Calculated properties

Q: What does PET-MAD-S 1.6+D3(BJ) (machine-learned potential) give for C6H5ClN2 (P-1, triclinic)?
A: The ΔHf is -0.07 eV/atom.

Task: estimate the PBEsol result for Sc3SiN2 (P63/mmc, hexagonal) (at 6 GPa).
Answer: volume 13.1 Å3/atom

Q: What does PBEsol give for η-AuSn4 (Ccce, orthorhombic) (+3% uniaxial strain along [010])?
A: The calculated band gap is 0.00 eV.

Q: What does rVV10 give for C18H19I2FeN6O3S2 (Cc, monoclinic)?
A: The volume is 11.6 Å3/atom.

Task: estimate the PET-OMat-S (machine-learned potential) result for CaNiSi2 (Cmmm, orthorhombic).
Answer: lowest optical phonon frequency at Γ (imaginary shown as negative) -77.81 1/cm

Task: estimate the r2SCAN+D3(BJ) result for CdClI (P2/m).
Answer: mass density 4.983 g/cm3, mean nearest-neighbor separation 2.757 Å, lattice constant a 6.558 Å, lattice parameter b 4.104 Å, c-axis length 6.878 Å and β (conventional cell) 98.38 deg

Q: What does CHGNet 0.3.0+D3(BJ) (machine-learned potential) give for shcherbinaite (vanadia) (+1.5% shear strain between [001] and [010])?
A: The E_strain is 0.242 meV atom⁻¹ and the tangential stress is 0.397 GPa.

Q: What does r²SCAN give for Na2AgBiS4 (P4/n, tetragonal) (P-4 order with 33% unlike pairs)?
A: The volume is 23.2 Å3/atom.

Q: What does MACE-MPA-0 (machine-learned potential) give for ScTi3N4 (P63/mmc, hexagonal) (on the lattice of YTi3N4)?
A: The Voigt–Reuss–Hill shear modulus is 128.5 GPa, the Young's modulus (Voigt–Reuss–Hill average) is 310.9 GPa, the C11 is 365.1 GPa, the C12 is 90.84 GPa, the C13 is 79.93 GPa and the C33 is 378.7 GPa.

Task: estimate the SCAN result for NaCaCoH6 (F-43m, cubic) (on the lattice of NaSrCoH6).
Answer: calculated Eg^dir 2.772 eV

Q: What does PBEsol give for Ca3ScPt4 (P4/mmm)?
A: The lattice constant a is 3.330 Å, the c-axis length is 14.05 Å, the mass density is 10.07 g/cm3 and the mean nearest-neighbor separation is 2.884 Å.

Task: estimate the PBEsol result for SrB6 (Pm-3m) (-2.25% uniaxial strain along [110]).
Answer: lowest optical phonon frequency at Γ (imaginary shown as negative) 145.8 1/cm